Computed values

- tantalum phosphide (TaP) in I41md, No. 109, freestanding (100) thin film (t = 0.5 nm), 3-layer slab at 300 K, current in the [010] direction: r²SCAN (remark: not checked against measurements; magnetic here, unlike the bulk, perhaps spuriously) width-normalised Sharvin conductance GSh/W 2.48 G₀/nm, area-specific ballistic conductance G_bal/A 0.385 ×10¹⁵ S/m², per-area ballistic conductance ratio (G/A)/(G/A)_bulk 7.53, electrical conductivity normalized to the bulk value for the same constant relaxation time 3.48, majority-spin fraction of the ballistic conductance 70 %
- a-TiO2 (4.1 OH/nm²), reaction [C4H10O3P]H* + HfCl4 → [C4H10O3P]HfCl3* + HCl at a full inhibitor layer of butylphosphonic acid (bound by BuPO3H2 + OH* → PC4H10O3* + H2O; 3.4 per nm²), less one molecule per cell,, lateral cell area: 1.46 nm²: HSE06-D3(BJ)//r²SCAN+rVV10 (remark: not checked against measurements; one patch of a glass that a learned potential made; the reference layer relaxed to a lower form) reaction energy to the adsorbed products, relative to the separated reactants -0.87 eV
- non-crystalline WO3 bearing 4.1 surface OH per nm² to mimic the native oxide of W metal in comparison with non-crystalline SiO2 bearing 4.1 surface OH per nm², initial uptake of HfCl4 with no inhibitor, P_prec = 10 Pa: transition-state theory on HSE06-D3(BJ)//r²SCAN+rVV10 (no better than guessing on published processes) (remark: r2SCAN+rVV10 missed its lab check on sticking probabilities; first steps on ideal surfaces, not a film's selectivity; one patch of a glass that a learned potential made; the slab has a lower form; this approach missed its lab check on selectivity) decimal log of the ratio of uptake rates on oxidized W and on SiO2 at 150 °C 0.0, decimal log of the ratio of uptake rates on oxidized W and on SiO2 at 250 °C 0.0, decimal log of the ratio of uptake rates on oxidized W and on SiO2 at 350 °C 0.0
- wurtzite gallium nitride in P63mc, No. 186, point defect Zn_Ga, charge 0, spin 1/2, about Cs symmetry, nucleus: Ga with 4 N at 1.93 to 1.95 Å, 1.95 Å from the atom with the most spin: PBEsol on HSE06 geometries (remark: the isotropic part lacks core polarization) A_iso(⁶⁹Ga) -37.0 MHz, axial hyperfine coupling constant b of ⁶⁹Ga (with A∥ = a + 2b) 1.21 MHz
- clean ruthenium (0001) surface, reaction [C4H9S]* + HfCp2Cl2 → Cl* + [C4H9S]Hf(C5H5)2Cl (HfCp2Cl2 = dichlorobis(cyclopentadienyl)hafnium) at a full inhibitor layer of butanethiol (bound by BuSH → C4H9S* + ½ H2; 5.7 per nm²), 10 Pa gas pressure, 1.57 nm² cell: transition-state theory on r²SCAN+rVV10 (remark: not checked against measurements; from a constrained structure, not a true saddle; with estimated vibrations) log₁₀ of the Arrhenius prefactor for the surface reaction starting from the adsorbed state, in s⁻¹, at 250 °C 11.6, log k (base 10, k in s⁻¹) for the surface reaction from the adsorbed state at 250 °C -60.6
- hydrogen-free silicon oxycarbide glass with 9 atomic percent carbon (simulated as Si42C10O64), one Kr atom, bottleneck of one cell, ring = 6 Si + 1 C + 5 O, d(bottleneck center–nearest atom) = 1.8 Å in the unperturbed host, guest–host d_min = 2.51 Å for Kr···O: transition-state theory on r²SCAN+rVV10 (remark: not checked against measurements; the glass is a bond-switching model; may hold only below about 10^4 Pa; uncertain by an order of magnitude or more; a real film may be far more permeable) log_10 of the 25 °C dilute-gas permeability through that cell, expressed in mol s⁻¹ m⁻¹ Pa⁻¹ -84.8
- an isolated pair of neutral K and Cd atoms, lowest electronic state found, relative to the separate atoms: scalar-relativistic MP2 (remark: not checked against measurements) V(r = 0.7 Å) 559.5 eV, V(r = 0.8 Å) 335.1 eV, V(r = 0.9 Å) 210.3 eV, V(r = 1 Å) 137.8 eV, V(r = 1.1 Å) 93.05 eV, V(r = 1.2 Å) 63.93 eV
- InGaZnO4 (amorphous, quench rate = 3 K/ps), O atom (bonded to 1 In, 1 Ga and 1 Zn at 1.85 to 2.22 Å), quenched sample no. 5, free of defects: LAK on r²SCAN geometries (remark: such values missed their lab check; a learned potential made the glass) ¹⁷O QCC (C_Q) 3.47 MHz